Calculations on TeI [C2/m] with r2SCAN+rVV10 with independent particles and HSE06's gap, where absorption reaches 1 per μm (remark: 0.33 eV above the gap) yield a photon energy at which the absorption coefficient reaches 1 μm⁻¹ of 1.20 eV.
Calculations on YP12I3 [Cmc21] with r2SCAN+rVV10 yield a volume of 24.8 A^3/atom.
Calculations on ThBiPo [P4/nmm] with GGA-PBEsol yield an electron-phonon resistivity at 300 K along the direction of highest conductivity of 14.48 uOhm cm, a maximum-to-minimum directional resistivity ratio of 21.06, a phonon-limited electrical resistivity at 77 K from the Ziman formula of 4.61 uOhm cm, a phonon-limited (1/ρ)(dρ/dT) at T = 300 K of 0.34 % per K, a Drude scattering time τ at 300 K of 13.8 fs and a DFT-PBEsol intraband plasma frequency of 4.08 eV.
Calculations on Pb$_3$I$_2$Cl$_4$ [P$\bar{3}$m1] with r2SCAN+rVV10 yield a volume of 33.4 A^3/atom.
With r2SCAN+rVV10, we obtain for LaCl [R$\bar{3}$m] a volume of 33.0 A^3/atom.
With anisotropic Eliashberg theory in PBEsol, we obtain for ScNb2Ru3 [P-3m1] a superconducting transition temperature from anisotropic Eliashberg theory of 3.4 K.
Calculations on BaIn$_3$Al [I4mm] (wavelength: 250, thickness: 10) with PBEsol, for the best-conducting or the mean polarisation yield a lowest plasmon energy for the most conductive or the average polarisation of 10.53 eV.
With r2SCAN+rVV10, we obtain for InOCl [Pmmn] (remark: without LO-TO splitting) a highest optical phonon frequency at Γ of 641 cm-1.